First-principles data

## KBe₂AlF₈ (R-3m)
r²SCAN shifted to the HSE06 gap results
refractive index in the long-wavelength limit: 1.32
optical permittivity ε_opt: 1.73
refractive index at 589 nm: 1.32
birefringence in the long-wavelength limit: 0.001
double refraction for 589 nm light: 0.001
Vd: 140